According to r²SCAN+rVV10, the reaction Si-H + HF → Si-F + H2 of one molecule with one Si-H bond in non-crystalline SiC hydrogenated to 42 at.% H (cell formula Si$_{40}$C$_{44}$H$_{60}$) (at one 1.49 Å bond picked as typical, with the attacked Si bonded to 2 H and 2 C, and the leaving H to 1 Si, with the molecule beside it, before it reacts) (remark: the glass is a bond-switching model) has a distance from the attacked Si to the leaving H of 1.49 Å, a distance from the attacked Si to the molecule's F of 3.31 Å, a distance from the molecule's F to the transferred H of 0.97 Å and a distance from the leaving H to the transferred H of 2.80 Å.